Computed values

r2SCAN+rVV10 predicts that Ag2CdGeSe2S2 (C2, monoclinic) has a V/N of 24 Å³/atom.
r2SCAN+rVV10 gives SbTeSe4 (P2, monoclinic) a bulk elastic modulus of 20 GPa.